Simulation summary

formula	system	method	min. Pb–O bond length (ligand carboxyl O) [Å]	maximum bond length d(Pb–O) to the ligand's carboxyl oxygen [Å]	Pb–OH distance [Å]	Pb–O distance to the aqua ligand [Å]
[Pb(C₂H₃O₂)(OH)(H₂O)] in aqueous solution	roughly seesaw, singlet, ligand bound by 2 carboxyl O; ligand, in any protonation state: acetate	B3LYP-D4/C-PCM with no outer waters	2.448	2.672	2.228	2.626